First-principles data

Task: estimate the the study of a defect in DD-RSH-CAM (with r²SCAN+rVV10's lattice and size correction) result for germanium-site phosphorus in GeSeS (#14).
Answer: donor level below the CBM (DD-RSH-CAM) 1.15 eV, defect acceptor level above the VBM (DD-RSH-CAM) 2.50 eV and min(E$_T$ − E$_V$, E$_C$ − E$_T$) for the deepest defect level in DD-RSH-CAM 1.15 eV